{"formula": "corundum (aluminum oxide)", "case": "N dopant on an O site complexed with an Al vacancy, charge -3, spin 1/2, about C1 symmetry, nucleus: Al with 6 O at 1.91 to 1.92 Å, part of the defect, 3.71 Å from the atom with the most spin", "xc": "DD-PBE0 on HSE06 geometries", "remark": "the isotropic part lacks core polarization", "a_iso(²⁷Al) [MHz]": -0.32, "²⁷Al anisotropic hyperfine constant b (A∥ = a + 2b) [MHz]": 0.42}
{"formula": "diamond cubic Si", "sg": "Fd-3m", "case": "Al on Si's site next to Zn on Si's site, charge 0, spin 1/2, about Cs symmetry, nucleus: Al with 3 Si at 2.40 to 2.41 Å and 1 Zn at 2.88 Å, part of the defect, 4.02 Å from the atom with the most spin", "xc": "PBEsol on HSE06 geometries", "remark": "the cell is far too small for this state; the isotropic part lacks core polarization", "a_iso(²⁷Al) [MHz]": -1.92, "²⁷Al anisotropic hyperfine constant b (A∥ = a + 2b) [MHz]": 2.33}